First-principles data

chalcopyrite AgInSe$_2$; r2SCAN+rVV10; energy cost of the most favourable interchange of two atoms of different species 1.05 eV
Y$_6$MgFe$_2$ [Immm, #71]; r²SCAN; energy cost of the most favourable interchange of two atoms of different species 0.68 eV
RuAsTe [P2$_1$/c, #14]; r2SCAN+rVV10; energy cost of the most favourable interchange of two atoms of different species 0.60 eV
YCo$_3$Ni$_2$ [P6/mmm, #191]; r²SCAN; energy cost of the most favourable interchange of two atoms of different species 0.07 eV
LaRhIn$_2$ [Cmcm, #63]; r²SCAN; energy cost of the most favourable interchange of two atoms of different species 1.58 eV
SrSc$_2$O [R$\bar{3}$m, #166]; r²SCAN; energy cost of the most favourable interchange of two atoms of different species 0.27 eV
GdRh [Pm$\bar{3}$m, #221]; r²SCAN; energy cost of the most favourable interchange of two atoms of different species 3.17 eV
MnGa$_4$ [Im$\bar{3}$m, #229]; r²SCAN; energy cost of the most favourable interchange of two atoms of different species 3.84 eV
In2SnS [I-42d]; r2SCAN+rVV10; energy cost of the most favourable interchange of two atoms of different species 0.83 eV
CsCl-type LaCd [Pm-3m]; r²SCAN; energy cost of the most favourable interchange of two atoms of different species 1.53 eV
SrThP$_2$ [P6$_3$/mmc, #194]; r²SCAN; energy cost of the most favourable interchange of two atoms of different species 0.99 eV
Zr$_4$TaAl$_3$ [I4/mcm, #140]; r²SCAN; energy cost of the most favourable interchange of two atoms of different species 0.63 eV
GaAlSb$_2$ [P$\bar{4}$m2, #115], elements: metals; r²SCAN; energy cost of the most favourable interchange of two atoms of different species -0.01 eV
Fe$_3$Pd$_8$ [Cmmm, #65], elements: metals; r²SCAN; energy cost of the most favourable interchange of two atoms of different species 0.09 eV
half-Heusler MgAuSn [F-43m]; r²SCAN; energy cost of the most favourable interchange of two atoms of different species 1.12 eV
RbCdAuS2 [Pcca]; r²SCAN; energy cost of the most favourable interchange of two atoms of different species 1.02 eV
CaCoAsH [P4/nmm, #129]; r²SCAN; energy cost of the most favourable interchange of two atoms of different species 4.16 eV
Hf$_2$MoTl [P4/mmm, #123]; r²SCAN; energy cost of the most favourable interchange of two atoms of different species 1.47 eV
LiCaSb [Pnma, #62]; r²SCAN; energy cost of the most favourable interchange of two atoms of different species 1.25 eV
Y$_7$Au$_3$ [P6$_3$mc, #186]; r²SCAN (remark: another defect is cheaper); energy cost of the most favourable interchange of two atoms of different species 1.48 eV
Ca$_3$Mg$_7$Sn$_4$ [C2/m, #12]; r²SCAN; energy cost of the most favourable interchange of two atoms of different species 1.19 eV
Rh$_2$AuSn$_4$ [C2/m, #12], elements: metals; r²SCAN; energy cost of the most favourable interchange of two atoms of different species 0.51 eV
InSb; r2SCAN+rVV10; energy cost of the most favourable interchange of two atoms of different species 1.78 eV
AgZnGaS3 [Cm]; r²SCAN; energy cost of the most favourable interchange of two atoms of different species 0.20 eV
NiCuAl [P3m1, #156], elements: metals; r²SCAN; energy cost of the most favourable interchange of two atoms of different species -0.06 eV
CaFeSi [P4/nmm]; r²SCAN; energy cost of the most favourable interchange of two atoms of different species 2.88 eV
Re$_7$Co$_3$ [P2$_1$, #4]; r²SCAN; energy cost of the most favourable interchange of two atoms of different species 0.15 eV
TiTaN$_3$ [Pnma, #62]; HSE; energy cost of the most favourable interchange of two atoms of different species -0.15 eV
Zr$_6$NiBi$_2$ [P$\bar{6}$2m, #189]; r²SCAN; energy cost of the most favourable interchange of two atoms of different species 2.07 eV
Rb2SiSb2 [Ibam], elements: metals; r²SCAN; energy cost of the most favourable interchange of two atoms of different species 1.61 eV
BaSn$_2$P$_2$ [R$\bar{3}$m, #166]; r2SCAN+rVV10; energy cost of the most favourable interchange of two atoms of different species 1.29 eV
TmRh6Si4 [P-6m2]; r²SCAN; energy cost of the most favourable interchange of two atoms of different species 3.37 eV